First-principles data

Y2PdGa in Fm-3m; MACE-MPA-0 (machine-learned potential); lowest optical phonon frequency at Γ (imaginary shown as negative) 34.72 cm-1
monoclinic Li₄SeO₅ in C2/c, no. 15, (001) surface plane, 3.9 Å thick film; LDA; calculated bandgap 2.86 eV
ZrGe in Cmcm, (010) surface, 20.1 Å film; r2SCAN; WF 3.39 eV
orthorhombic In₂AlP₃ in Cmc2₁, no. 36, (010) surface plane, 10.5 Å thick film; HSE12s; CBM depth below vacuum 3.66 eV
orthogersdorffite (nickel arsenic sulfide), (010) surface plane, 16.8 Å thick film; r²SCAN+rVV10; electronic density of states near the Fermi level (within about 0.2 eV) 0.581 states/eV per atom
tetragonal Ca₄BiTe₂I in I4/mmm, no. 139, Sn_Bi, 1/4 substitution; LDA (remark: doubtful: it includes the strain energy of another functional's geometry); substitution energy E_sub 1.73 eV
tetragonal VNi₁₂Sb₃ in P4/mmm, no. 123; MACE-MPA-0 (machine-learned potential); bulk modulus B_0 169 GPa
tetragonal ordered Mg₀.₅Cd₀.₅Se in I4̄2d, no. 122; HSE06; a 6.041 Å; length of lattice vector c 12.11 Å; ρ_calc 4.428 g/cc; mean nearest-neighbor separation 2.598 Å; mean nearest-neighbour (NN) distance of selenium for a coordination number of 4 2.619 Å
cubic MnCo₂Al in Fm3̄m, no. 225, (110) surface plane, 6.0 Å thick film; PBEsol; total magnetic moment per atom 1.10 μB/atom
monoclinic SrPb₂O₂Cl₂ in C2/m, no. 12, sheet, 2L; LDA; VBM depth below vacuum 6.31 eV
orthorhombic NbVMo₂B₄ in Amm2, no. 38, Ga_B (site 1 of 3), 1/12 substitution; MACE-MPA-0 (machine-learned potential); substitution energy E_sub 2.73 eV
tetragonal Mo₂CoNi in I4/mmm, no. 139; vdW-DF-cx; electronic density of states near the Fermi level (within about 0.4 eV) 0.972 states/eV per atom; electron spin polarization in an energy window around E_F 3.49 %; highest spin moment of any atom 0.454 Bohr magnetons
hexagonal ScZnIn in P6₃mc, no. 186, V_Sc⁰, 36-atom simulation cell; r2SCAN; mean outward relaxation of the nearest neighbours around the defect -0.033 Å; maximum host-atom displacement 0.132 Å
trigonal Sn₂PtSe₆ in P3̄1m, no. 162; optB88-vdW; volume per atom 26.0 Å³/atom
RhCu5 in R32, (10-10) surface, 7.6 Å film; r²SCAN+SOC; electronic density of states near the Fermi level (within about 0.2 eV) 0.478 states/eV per atom
Ti₄Fe₂As₃, (010) film, t_film ≈ 11 Å, surface ∥ parent {10-10}_hex, Hf replacing the outermost Ti; r2SCAN; electronic density of states near the Fermi level (within about 0.2 eV) 0.582 states/eV per atom; electron spin polarization in an energy window around E_F -34.50 %; highest spin moment of any atom 2.685 Bohr magnetons
monoclinic TaMoN in Cm, no. 8; r2SCAN; electronic density of states near the Fermi level (within about 0.2 eV) 0.587 states/eV per atom; Fermi velocity averaged over the Fermi surface 3.675 10⁵ m/s
tetragonal Ca₂Zn₄AlGe₃ in P4̄m2, no. 115, Ga_Ge (5-fold site), 1/12 substitution; BEEF-vdW; electronic density of states near the Fermi level (within about 0.4 eV) 0.213 states/eV per atom
orthorhombic HfFeIn₅ in Pmmm, no. 47, V_Hf⁰, 28-atom supercell, elemental reference states; r²SCAN+rVV10 (remark: doubtful: it includes the strain energy of another functional's geometry); energy of formation 0.11 eV
monoclinic MoVSeTe₃ in C2/m, no. 12, sheet, layer count 1; PBEsol+SOC; electronic density of states near the Fermi level (within about 0.2 eV) 0.608 states/eV per atom; highest spin moment of any atom 0.736 Bohr magnetons; max. abs. orbital moment on a single atom 0.019 Bohr magnetons
Ti6N2O in P-31m, neutral N vacancy, 27-atom cell, from the pure elements; PBEsol; energy of formation 4.26 eV
Bi2OS2 in Cmc21, Pb substituting for Bi (3-fold site), 1 in 12; r²SCAN+rVV10 (remark: doubtful: it includes the strain energy of another functional's geometry); substitution energy E_sub 0.70 eV
rhombohedral Y₄Ag₃Ga in R3̄m, no. 166, V_Y⁰ (next to 7 Ag and 1 Ga), 32-atom supercell, elemental reference states; HSE06 (remark: doubtful: it includes the strain energy of another functional's geometry); energy of formation 2.22 eV
trigonal ordered Hg₀.₂₅Zn₀.₇₅Se in P3m1, no. 156; N12 (remark: doubtful: it includes the strain energy of another functional's geometry); enthalpy of formation -0.50 eV/atom
Al5NAs4 in Cm; PET-MAD-S 1.6 (machine-learned potential); lowest optical phonon frequency at Γ (imaginary shown as negative) 92.03 cm-1
monoclinic NbW₃Ni₄Ge₄ in Pm, no. 6; r2SCAN; mean nearest-neighbour (NN) distance of nickel for a coordination number of 4 2.326 Å
monoclinic Zr₃W₃N₄ in C2, no. 5; MACE-MPA-0 (machine-learned potential); enthalpy of formation -0.83 eV/atom
monoclinic WMo₂S₆ in Cm, no. 8; rVV10; volume per atom 18.5 Å³/atom
tetragonal Y₂PtAg in P4/mmm, no. 123; HSE06 (remark: doubtful); electronic density of states near the Fermi level (within about 0.2 eV) 0.614 states/eV per atom
tetragonal NbPd₁₄Ag in P4/mmm, no. 123, Pt_Pd (site 1 of 5), 1/28 substitution; PET-OMat-S (machine-learned potential); substitution energy E_sub -0.09 eV
monoclinic LaY₅Bi₆ in C2/m, no. 12, (010) surface plane, 6.7 Å thick film; HSE06 (remark: doubtful: it includes the strain energy of another functional's geometry); γ_surf 1.10 J/m^2
trigonal ScTeI in P3m1, no. 156, sheet, layer count 1; HSE06+D3(BJ); calculated bandgap 2.26 eV